DFT results

With DD-PBE0 on HSE06 geometries, we obtain for Y on Hf's site next to interstitial Cu in monoclinic HfO2 (P21/c) (charge +1, spin 1/2, about C1 symmetry, nucleus: Y with 7 O at 2.16 to 2.34 Å, part of the defect, 3.0 Å from the atom with the most spin) a net spin on the atom (in its Voronoi cell) of -0.002 electrons. Calculations on the Sc-As pair (Sc_Si–As_Si) in 4H-SiC (P6₃mc, #186) (4H polytype, charge +1, spin 1/2, on the hexagonal site of Si and the quasi-cubic site of Si, about Cs symmetry, nucleus: Si with 4 C at 1.86 to 1.90 Å, 1.88 Å from the atom with the most spin) with PBEsol on HSE06 geometries yield a net spin on the atom (in its Voronoi cell) of 0.009 electrons. With DD-PBE0 on HSE06 geometries, we obtain for a Cr dopant on a Sn site (Cr_Sn) in rutile SnO₂ (P4₂/mnm, #136) (charge +2, spin 1, about C2v symmetry, nucleus: Sn with 6 O at 2.05 to 2.13 Å, 3.16 Å from the atom with the most spin, mean of 2 alike) a net spin on the atom (in its Voronoi cell) of 0.010 electrons.